Computed values

Calculations on an S vacancy near the interface of amorphous HfO2 on monolayer WS2 (1.5 Å into the monolayer WS2 from interface 1) with HSE06+D3(BJ) (remark: one site in one model; one charge is only metastable; this method missed its lab check) yield a trap energy above the valence band of 1L WS2, -1/-2 transition of 2.16 eV.